Simulation summary

compound	system	functional	remark	electronic work function [eV]	ΔWF vs. unmodified surface [eV]
originally bare ZrN(100) in which 2.4 N per nm² were replaced by 3 Cl apiece	0.84 nm² slab cell	r2SCAN+rVV10	-	5.32	3.03
bare Ag(100) following fluorine adsorption, 18.1 × 10¹⁴ cm⁻² F added	1.33 nm² slab cell	rev-vdW-DF2//r2SCAN+rVV10	a rebuilt layer, which a real surface needn't reach; r2SCAN+rVV10 missed its lab check on level shifts	6.39	1.87